Calculated properties

PBEsol run on CaAuAs (P63/mmc), -1% biaxial strain in the (10-10) plane finished: lowest optical phonon at the zone centre (negative if imaginary) = -40.01 cm⁻¹
PBE run on Ni3PtSi4 (No. 6), -1.5% biaxial strain in the (100) plane finished: lattice constant a = 5.349 Å, lattice constant b = 3.381 Å, lattice constant c = 5.668 Å, density = 7.833 g/cm³, mean distance to the nearest neighbour = 2.311 Å, shortest distance from Ni to its first shell of neighbours = 2.256 Å
r²SCAN run on Cd5S2SeTe2 (No. 160) finished: formation energy = -0.67 eV per atom
Stillinger-Weber (force field) run on Zn3Hg3S5Se (No. 156) finished: shear modulus (Hill average) = 28.17 GPa, Young's modulus (Hill average) = 75.75 GPa, elastic constant C11 = 121.3 GPa, elastic constant C12 = 61.64 GPa, elastic constant C13 = 59.27 GPa, elastic constant C33 = 127.8 GPa
PBE run on Al2BiLuO6 (No. 123) finished: theoretical band gap = 2.47 eV
PBE+U run on Al5GaGd2 (No. 63) finished: theoretical gap between filled and empty bands at the mesh's k-points, which can be wider than the band gap (0 if under 0.1 eV) = 0.00 eV
rev-vdW-DF2 run on Pb8SSe5Te2 (Pm) finished: density = 7.962 g/cm³, mean distance to the nearest neighbour = 3.026 Å, lattice constant a = 4.423 Å, lattice constant b = 4.407 Å, lattice constant c = 25.04 Å, β of the conventional cell = 90.17 °
PBEsol run on H2InFeS4 (Pm) finished: density of states within about 0.4 eV of the Fermi level = 0.362 states/eV per atom